Simulation summary

## tetragonal CFN (I4mm)
N12 results
remark: doubtful
orientationally averaged effective hole mass (harmonic average): 5.101 m_e

## MgSn2Cl6 (C2/m)
rev-vdW-DF2 results
orientationally averaged effective hole mass (harmonic average): 1.691 m_e
Hill shear modulus: 8.58 GPa
Young's modulus (Voigt–Reuss–Hill average): 22.52 GPa
VRH Poisson's ratio: 0.312

## monoclinic Mg2SnCdSe4 (C2/m)
MS1 results
orientationally averaged effective hole mass (harmonic average): 0.470 m_e

## tetragonal PH4Br (P4/nmm)
r2SCAN+D3(BJ) results
orientationally averaged effective hole mass (harmonic average): 2.563 m_e

## Ga2AlB2P5 (R3m)
r2SCAN results
orientationally averaged effective hole mass (harmonic average): 0.364 m_e

## monoclinic HfZrMo4O16 (C2), pressure: 20 GPa
PBEsol results
orientationally averaged effective hole mass (harmonic average): 2.640 m_e

## monoclinic Ga2AlP3 (Cm), pressure: 3 GPa
r2SCAN results
orientationally averaged effective hole mass (harmonic average): 0.341 m_e

## rhombohedral Cs3KF4 (R3m)
AM05 results
orientationally averaged effective hole mass (harmonic average): 1.957 m_e

## CO2-III (Cmce), pressure: 6 GPa
PBEsol+D3(BJ) results
orientationally averaged effective hole mass (harmonic average): 2.132 m_e

## orthorhombic Cd3HgSe4 (Pmm2)
mBEEF results
orientationally averaged effective hole mass (harmonic average): 0.216 m_e

## monoclinic Ga2SeSTe (Cc), under +4.5% shear between [010] and [001]
PBEsol results
orientationally averaged effective hole mass (harmonic average): 0.409 m_e
median of the energy distribution of optical transitions: 4.681 eV
energy relative to the unstrained structure: 3.356 meV per atom
shear stress τ: 0.895 GPa

## tetragonal MgCu2TiSe4 (I-4)
HSE06 results
remark: doubtful
orientationally averaged effective hole mass (harmonic average): 1.068 m_e